Simulation summary

| Crystal | Symmetry | Method | Real relative permittivity (n² − k²) at 633 nm | ε2 at 633 nm |
|---|---|---|---|---|
| Nb5Rh4Pd | P4/mmm | DFT-r2SCAN | -3.3 | 33 |